According to ωB97M-V//ωB97X-D3(BJ), gaseous NbF5(NCMe) (name: (acetonitrile)pentafluoroniobium) (remark: not checked against measurements) has an adiabatic ionization potential with rearrangement of the cation of 11.66 eV, a VEA of 0.44 eV and a vertical detachment energy (VDE) of the anion as a loosely bound fragment complex of 3.19 eV.